r2SCAN gives CePt2Sn in P63/mmc, hexagonal an average Bader volume per Ce atom of 19.1 Å3, an average Bader volume per Pt atom of 23.0 Å3 and an average Bader volume per Sn atom of 19.8 Å3.